At the PBEsol level, the AuCu3-type In3Sc(111) surface (thickness t = 5.1 Å) shows a work function φ of 3.84 eV.
At the PBE level, the (010) surface of C54 TiSi2 (Fddd) (6.1 Å film) shows a work function φ of 4.68 eV. As measured, TiSi2 (Fddd) has a work function of 4 eV (approximate mid-value of reported values).
According to PBE, the SnCuNiCo(010) surface (P21/m) (thickness t = 6.4 Å) has a work function φ of 4.54 eV.
According to HSE06, the ReSTe(001) surface (F-43m) (thickness t = 5.1 Å) (remark: doubtful: the k-mesh, or the interpolation on it, may be too coarse) has a work function φ of 4.99 eV.
According to PBEsol, the Ni5Pd(001) surface (P2/m) (thickness t = 18.3 Å) has a work function φ of 5.19 eV.
At the PBEsol level, the ordered NiGe0.5Si0.5(100) surface (Pmn21) (thickness t = 10.1 Å) shows a work function φ of 4.80 eV.
According to LDA, the (110) surface of Heusler TiCo2Sn (Fm-3m) (4.2 Å film) has a work function φ of 4.29 eV.
According to LDA, a nanosheet of Ce2TeI2 (R-3m) (layer count 1) (remark: doubtful) has a work function φ of 4.34 eV.
According to PBEsol, the NbTiHfN3(010) surface (Imm2) (thickness t = 4.4 Å) has a work function φ of 2.89 eV.
According to PBEsol, the (100) surface of WP2 (C2/m) (11.1 Å film) has a work function φ of 4.72 eV.
At the PBE level, a thin film exposing the (110) face of titanium aluminide (roughly 8 Å in thickness, corresponding to a {100} face of the cubic parent) shows a work function φ of 4.05 eV.
According to PBE, the (11-20) surface of B3P2Sb (P3m1) (5.1 Å film) has a work function φ of 5.36 eV.
At the LDA level, a sheet of FeS shows a work function φ of 5.08 eV.
At the vdW-DF-C09 level, the FeB-type titanium monosilicide(001) surface (Pnma) (thickness t = 10.0 Å) shows a work function φ of 3.91 eV.
According to PBEsol, the (001) surface of LuNi4P2 (P42/mnm) (8.9 Å film) has a work function φ of 4.41 eV.
According to PBE, a thin film exposing the (010) face of ordered WGe0.5Si1.5 (thickness ≈ 12 Å, indexed as {110} in the underlying tetragonal cell) has a work function φ of 4.34 eV.
At the RPBE level, a (110) film of LiIrGa2 (about 8 Å thick, with Ag for the outermost Li) shows a work function φ of 4.40 eV.
According to optB88-vdW, the ordered GaP0.5Sb0.5(11-20) surface (R-3m) (thickness t = 5.6 Å) has a work function φ of 4.39 eV.
According to PBE+D3(BJ), a sheet of HfTe2 (P-3m1) (2 layers) has a work function φ of 4.74 eV.
At the PBEsol+SOC level, a nanosheet of Be2PI (R3m) (number of layers: 3) (remark: doubtful) shows a work function φ of 5.23 eV.
At the PBE level, the WRhO2S2(010) surface (Cmmm) (thickness t = 8.0 Å) shows a work function φ of 5.39 eV.
At the PBEsol level, the In3K(110) surface (Fm-3m) (thickness t = 8.0 Å) shows a work function φ of 2.97 eV.
According to PW91, the titanium monoselenide(001) surface (Pnma) (thickness t = 9.4 Å) has a work function φ of 4.00 eV.
According to LDA, a thin film exposing the (110) face of Al2CuAg (roughly 8 Å in thickness, outermost Ag sites occupied by Au) has a work function φ of 4.79 eV.